{"formula": "Li2HgGa2I6", "sg": "P-1", "xc": "r2SCAN+rVV10", "average Bader volume of Li [Å³]": 4.2, "average Bader volume of Hg [Å³]": 34.0, "average Bader volume of Ga [Å³]": 18.3, "average Bader volume of I [Å³]": 51.4}